DFT results

compound & symmetry & theory & remark & result \\
\hline
Ag$_3$FeF$_8$ & No. 1 & r2SCAN+U & - & mean atomic volume 16.4 Å^3/atom \\
CrAsTe$_4$ & No. 10 & r2SCAN+rVV10 & - & density of states at the Fermi energy 0.35 per eV per atom \\
Sr$_3$Pd$_4$In$_4$ & No. 71 & r2SCAN & - & Pd 4d electron count per atom (filled states) 9.5; centroid of the occupied Pd 4d PDOS (E$_F$ = 0) -2.83 eV; In 5s electron count per atom (filled states) 1.3; centroid of the occupied In 5s PDOS (E$_F$ = 0) -5.50 eV; In 5p electron count per atom (filled states) 2.3; centroid of the occupied In 5p PDOS (E$_F$ = 0) -2.40 eV \\
Pd$_2$Cu$_3$Ag & No. 123 & r2SCAN & - & ΔH$_f$ -0.07 eV atom⁻¹ \\
Ni$_2$Al & No. 12 & r2SCAN & - & reflectance at 450 nm 51 %; reflectance at 550 nm 59 %; reflectance at 633 nm 62 %; reflectance at 650 nm 63 % \\
CsCuNiCl6 & C2 & r2SCAN+U+rVV10 & - & energy offset ΔE to the next same-spin valence band 0.09 eV; energy separation between the spin-up and spin-down valence-band maxima 0.01 eV \\
AcPd2F8 & Immm & r2SCAN & - & unscreened intraband plasma energy 2.48 eV; lowest unscreened intraband plasma energy over electric-field directions 0.33 eV; lowest bulk plasmon energy 2.34 eV; interband absorption edge 0.98 eV; extent of the optically clear region above the plasmon energy 0.04 eV; fraction of incident sunlight absorbed by an opaque specimen 67 % \\
Zr$_2$ON$_2$ & No. 139 & r2SCAN & - & m*$_{DOS}$ (electrons) 1.2 m₀; conduction band effective density of states N$_c$ at room temperature 3.2e+19 cm⁻³; gap to the next-higher conduction band 1.11 eV; effective mass (holes) 0.73 m₀; m*$_{DOS}$,h 5.7 m₀; effective valence band density of states (300 K) 3.4e+20 cm⁻³ \\
V$_4$Co$_5$As$_5$ & No. 82 & HSE06 & - & calculated minimum direct band gap 1.86 eV; calculated band gap including spin-orbit coupling 1.65 eV \\
MgRhPdSn & No. 216 & r2SCAN & - & mean atomic volume 16.1 Å^3/atom \\
Na$_5$BiTe$_4$ & No. 71 & r2SCAN+SOC & - & VB spin splitting 0.00 meV; coefficient α of the SOC-induced valence-band spin splitting 0.00 eV Å; conduction band spin-splitting energy 0.00 meV; spin-splitting parameter α of the conduction band 0.00 eV Å \\
Pd$_5$Ge & No. 65 & r2SCAN & - & σ$_{abs}$/V for a small spherical nanoparticle in water at λ = 400–700 nm 17 μm²/μm³; σ$_{abs}$/V for a small spherical nanoparticle in water at λ = 700–1350 nm 3.8 μm²/μm³ \\
KBiSnS$_3$ & No. 11 & r2SCAN+rVV10 shifted to the HSE06 gap & - & index of refraction at 589 nm along a principal axis tilted 6° from a 3.11; index of refraction along b at a wavelength of 589 nm 3.16; refractive index approximately perpendicular to (001) at a wavelength of 589 nm 3.24 \\
Eu(NH$_3$)$_2$(BH$_4$)$_2$ & No. 60 & r2SCAN+rVV10 & - & ⟨q$_{Bader}$⟩(N) -1.19 e; ⟨q$_{Bader}$⟩(H) -0.20 e; ⟨q$_{Bader}$⟩(Eu) 1.60 e; ⟨q$_{Bader}$⟩(B) 1.77 e \\
MnNpSe$_4$ & No. 10 & HSE06 & HSE06 closes the semilocal gap, though in our runs on magnetic salts it nearly always widened so narrow a gap, so its electrons may have settled in another state & calculated bandgap 0.00 eV \\
AlSnSbO$_6$ & No. 163 & r2SCAN & - & O NQCC (absolute value) 6.57 MHz; O NQR frequency ν$_{NQR}$ (highest line) 1.80 MHz \\
TiNi$_9$In$_2$ & No. 123 & r2SCAN & - & saturation magnetisation μ_0M_s 0.13 T; DOS spin polarization at E$_F$ -78 % \\
ZrCoRu$_2$B & No. 123 & r2SCAN & - & EFG V$_{zz}$ (Zr) -2.31 ×10²¹ V/m²; asymmetry parameter η of the Zr EFG tensor 0.00; Zr NQCC (absolute value) 9.84 MHz; Zr NQR frequency ν$_{NQR}$ (highest line) 2.95 MHz; EFG V$_{zz}$ (Co) -4.46 ×10²¹ V/m²; asymmetry parameter η of the Co EFG tensor 0.00 \\
SrReO$_4$F & No. 12 & r2SCAN & - & ΔH$_f$ -2.55 eV atom⁻¹ \\
La$_2$Ag$_2$GeSi & No. 187 & r2SCAN & - & mean atomic volume 23.9 Å^3/atom \\
La$_6$NiSn$_2$ & No. 225 & r2SCAN & - & unscreened intraband plasma energy 2.99 eV; lowest bulk plasmon energy 9.55 eV; localized surface plasmon resonance quality factor −ε$_1$/ε$_2$ at 633 nm 0.20; fraction of incident sunlight absorbed by an opaque specimen 42 %; visible transmittance T$_{vis}$ at a film thickness of 10 nm 31 %; interband ε$_2$ averaged over 800–2500 nm 40 \\
Rh$_4$Ir & No. 87 & r2SCAN & - & imaginary part of the interband dielectric function at 3 eV 16; imaginary part of the interband dielectric function at 5 eV 3.9 \\
RbHo(SeO$_4$)$_2$ & No. 147 & r2SCAN & - & O 2p electron count per atom (filled states) 4.9; centroid of the occupied O 2p PDOS (E$_{VBM}$ = 0) -1.86 eV \\
USr$_{2}$Tl$_{3}$S$_{6}$ & C2/m, no. 12 & r2SCAN+rVV10 & - & C11 75.7 GPa; C12 23.8 GPa; C13 29.7 GPa; C22 71.8 GPa; C23 25.7 GPa; C33 65.4 GPa \\